crystal; symmetry; case; functional; substitution energy [eV]
WGeSi; I4mm; Sb_{Ge} center, 1 in 9; r2SCAN meta-GGA; 1.65